Simulation summary

With PBEsol, we obtain for AlGa3BAs5 (space group R3m) (remark: doubtful: it includes the strain energy of another functional's geometry) an energy of mixing ΔE_mix (reference states: Ga4BAs5 and Al4BAs5, both in space group R3m) of 7.467 meV per atom.
With PBEsol+D3, we obtain for Al5Ga3B2As10 (space group R3m) (remark: doubtful: it includes the strain energy of another functional's geometry) an energy of mixing ΔE_mix (reference states: Ga4BAs5 and Al4BAs5, both in space group R3m) of 2.501 meV per atom.